| crystal | symmetry | system | theory | E_f [eV/atom] |
|---|---|---|---|---|
| Ga₂PdS₄ | I4/m, No. 87 | - | r2SCAN+rVV10 | -0.69 |
| EuBaLi₂Sb₂ | P3̄m1, No. 164 | - | r2SCAN+rVV10 | -1.13 |
| FeMnCsSe₃ | C2/m, No. 12 | - | r2SCAN+rVV10 | -0.94 |
| FeLi₃O₄ | Pmn2₁, No. 31 | - | GGA-PBE | -1.66 |
| Sc4N2S3 | C2/c | - | r²SCAN | -2.05 |
| Ag2B4O7 | C2 | - | r2SCAN+rVV10 | -2.01 |
| ZnCu₂B₂S₅ | C2, No. 5 | - | r²SCAN | -0.52 |
| NiFe₂Si₆ | Cmmm, No. 65 | - | GGA-PBE | -0.31 |
| GaSbTe | Pmc2₁, No. 26 | - | rev-vdW-DF2 | -0.20 |
| Nb₃Ba₂RbO₁₀ | P1, No. 1 | - | GGA-PBEsol | -2.83 |
| ZnEu | Pm3̄m, No. 221 | - | r²SCAN | -0.29 |
| Ac2ThGeSe3 | Cc | - | r2SCAN+rVV10 | -1.86 |
| NaLiGeO3 | P21 | - | r²SCAN | -2.04 |
| GaNaS₂ | I4̄2d, No. 122 | - | vdW-DF3-opt2 | -0.99 |
| Mn₂KO₄ | P2₁/m, No. 11 | - | r²SCAN | -2.09 |
| Na₃SO₄Br | R3m, No. 160 | - | GGA-PBE | -1.70 |
| V2As | Pmmn | - | GGA-PBEsol | -0.50 |
| CrMoVScC₄ | P3m1, No. 156 | spin-unpolarized | r²SCAN | -0.28 |
| Ag5Cu3S4 | Pmm2 | - | r2SCANh | -0.18 |
| CsCo2NbO6 | C2/m | - | r2SCAN+rVV10 | -1.98 |
| VCaO₃ | C2/c, No. 15 | - | r²SCAN | -2.89 |
| Ti₂NaSe₃ | P3̄m1, No. 164 | - | r²SCAN | -1.31 |
| Fe₂ZrSiB | Cmcm, No. 63 | - | r²SCAN | -0.41 |
| Sc2WO5 | C2/c | - | r2SCAN+U | -3.16 |